{"compound": "Zn2HfSnO6", "space_group": "No. 146", "method": "WC", "energy of mixing from ZnSnO3 and ZnHfO3 in the R-3 structure [meV/atom]": 21.67}